First-principles data

OH-terminated amorphous SiO<sub>2</sub> (4.1 OH/nm²), reaction (O)2Hf(NEtMe)2* + H2O → (O)2Hf(NEtMe)(OH)* + HNEtMe (co-reactant's ligand exchange; following O-H* + Hf(NEtMe)4 → O-Hf(NEtMe)3* + HNEtMe and then O-H* + O-Hf(NEtMe)3* → (O)2Hf(NEtMe)2* + HNEtMe; the grafted Hf is bonded to two O of the surface), surface cell area 1.45 nm² by r²SCAN+rVV10 (remark: one patch of a glass that a learned potential made; the reference surface relaxed to a lower form) → d(H–N) at the TS (bond formed) 1.44 Å, d(Hf–O) at the TS (bond formed) 2.36 Å, transition-state interatomic distance of the O–H bond broken in the reaction 1.13 Å, transition-state interatomic distance of the Hf–N bond broken in the reaction 2.15 Å, lower bound on the imaginary mode frequency at the first-order saddle point 596 cm^-1